trigonal Fe2 K3 Na1 O8 (P-3m1, No. 164), Ru atom occupying a Fe lattice site, 1 in 6 by DFT-r2SCAN → lattice constant a 5.797 Å, lattice constant c 7.510 Å, mean distance from the doped site to its 4 nearest neighbours 1.766 Å, change in volume per atom 1.280 %
Sc8C2N3 (C2/m), (110) surface, 16.6 Å film by DFT-HSE06 (remark: doubtful: it includes the strain energy of another functional's geometry) → surface energy 1.74 J/m2